First-principles data

orthorhombic CS2 (Pbcn) was studied in HSE06+D3(BJ), where its calculated electronic band gap equals 3.75 eV.

monoclinic Sc2TlInSe4 (P2/m) was studied in LDA, where its heat of formation equals -1.22 eV per atom.

Within TASK, KCaSbCl6 (P312) is found to have a calculated electronic band gap of 4.67 eV.

orthorhombic La2PtCuAl4 (Amm2) was studied in SevenNet-l3i5 (machine-learned potential), where its lowest optical-branch frequency at the BZ center (negative for an imaginary mode) equals 65.68 cm-1.

monoclinic Sn2GeZnS4 (Pm) was studied in HSE06, where its average electron effective mass equals 0.65 m_e.

tetragonal ordered Ni3Si0.5Ge0.5 (P4/mmm) was studied in r2SCAN, where its calculated electronic band gap equals 0.00 eV.

Within HSE06, orthorhombic TlTaF8 (Amm2) (remark: doubtful: two programs disagree under PBEsol) is found to have a RI at 193 nm of 1.781 and a k (193 nm) of 0.355.

tetragonal Hf2OsIn (P4/mmm) was studied in PBEsol (remark: without LO-TO splitting), where its ω_max(Γ) equals 159 cm-1.